Calculated properties

crystal  case  functional  magnetic moment within the SiHF's atomic spheres (at 10.3 fs) [μB]  magnetic moment within the SiHF's atomic spheres (at 22.3 fs) [μB]  magnetic moment within the SiHF's atomic spheres (at 35.8 fs) [μB]  magnetic moment within the SiHF's atomic spheres (at 55.3 fs) [μB]  magnetic moment within the SiHF's atomic spheres (at 86.8 fs) [μB]
H-passivated Si(110) (initially one H per top-layer Si) with HF added at a coverage of 0.8 nm⁻²  recoil ejection of SiHF from the surface, SiHF with 2 Si-Si bonds to the surface given 6.557 eV of translational energy straight out along the normal, its Si starting 1.45 Å under the highest atom, single run in a 1.25 nm² cell at 0 K  r2SCAN molecular dynamics  0.00  0.00  0.00  0.01  0.01